SnGeSi [P-3m1] by HSEsol (remark: doubtful) -> theoretical bandgap 0.22 eV
ZrTa2W3 [P2/m], keeping the TiTa2W3 lattice by DFT-r2SCAN -> D(E) averaged from about 0.2 eV below to about 0.2 eV above EF 0.921 states/eV per atom, Drude ħω_p (rms average over x, y and z) 6.792 eV, mean ρ0 × λ over crystal directions 6.631 10⁻¹⁶ Ω m²
Li2YO6I [R-3], at 4 GPa by DFT-PBEsol -> V/N 11.2 Å³ per atom
cubic CaSiO3 perovskite, under uniaxial strain of +2% in the [001] direction, other dimensions fixed by DFT-HSE06 (remark: without LO-TO splitting) -> highest phonon wavenumber at q = 0 (without LO–TO splitting) 731 cm-1
LuScCu2O4 [P-3m1] by DFT-r2SCAN -> electron effective mass 0.96 m₀
VBiO5 [C2/c], +1.5% biaxial strain in the (001) plane by DFT-r2SCAN -> lowest zone-center optical phonon frequency (negative if imaginary) 37.58 cm-1
ZrAu4 [I4/m] by HISS+SOC -> V/N 17.7 Å³ per atom
La2GaSi2Ge [P-6m2] by vdW-DF2 -> D(E) averaged from about 0.2 eV below to about 0.2 eV above EF 0.636 states/eV per atom